Computed values

HISS+SOC run on hexagonal GaPtSc (P63/mmc, hexagonal) finished: volume per atom = 16.9 Å³/atom
r2SCAN run on orthorhombic Ga2SeTe2 (Imm2, orthorhombic) finished: volume per atom = 30.2 Å³/atom
LDA run on orthorhombic aluminum sulfide (Al2S3) (Imm2, orthorhombic) finished: volume per atom = 20.5 Å³/atom
PBEsol+D3 run on monoclinic TlNa2KBr4 (P2/m, monoclinic) finished: volume per atom = 29.7 Å³/atom